Q: What does HLE17 give for SnCaPb2Te4 in No. 10 (remark: doubtful)?
A: The hole mass (harmonic mean over directions) is 0.133 m_e.

Task: estimate the PBEsol result for ordered MgSe0.5Te0.5 in No. 166.
Answer: hole mass (harmonic mean over directions) 0.298 m_e, shear modulus (Hill average) 37.67 GPa, Young's modulus (Hill average) 92.54 GPa, elastic constant C11 106.1 GPa and elastic constant C12 31.35 GPa